Calculated properties

Crystal  Space group  Case  Theory  Remark  Result
platinum disulphide  -  two-dimensional crystal  optB88-vdW  -  ionisation energy 6.59 eV
trigonal Hg₅CdTe₆  P31m, no. 157  neutral Cd_Te defect (site 2 of 3), 36-atom host supercell  DFT-HSE06  doubtful: the step to a band edge, which was taken from another method's bands, may not hold here  calculated maximum bandgap in the neighbourhood of the Fermi energy 0.670 eV; calculated gap between the highest occupied and lowest unoccupied levels 0.000 eV
monoclinic Bi₃SbTe₆  Pm, no. 6  two-dimensional crystal, 2 monolayers  MACE-MPA-0+D3(BJ) (machine-learned potential)  -  cleavage energy 0.49 J m-2
In3P2As  I4/mmm  (100) surface, 7.8 Å film  DFT-r2SCAN  doubtful  N(E) within ~0.2 eV of EF 0.327 states/eV per atom
CrBO3  R-3c  P substituting for O, 1 in 24  vdW-DF-cx  -  calculated maximum bandgap in the neighbourhood of the Fermi energy 0.965 eV; calculated gap between the highest occupied and lowest unoccupied levels 0.965 eV
ZrNCl  R-3m  sheet, 1 layer  DFT (LDA)  -  electron affinity (EA) 5.02 eV
anhydrous lithium hydroxide  -  neutral V_H defect in a sheet, 24-atom host supercell  PBE+D3(BJ)  -  M_tot per cell 1 μB; largest single-site spin moment (m_max) 0.946 μB
trigonal In₃NP₂(112̄0) slab  P3m1, no. 156  7.9 Å thick layer  HSE06+D3(BJ)  -  ionisation energy 5.72 eV